iridium indium bismuth oxide (IrIn2BiO8) [Cmmm], biaxial ε∥ = +1.6%, (001) plane by r2SCAN → maximum local spin moment 1.136 μB, mean in-plane stress σ∥ (positive = tensile) 4.160 GPa
Hf2TiO5 [Cmc21], at 8 GPa by HSE06 → maximum local spin moment 1.350 μB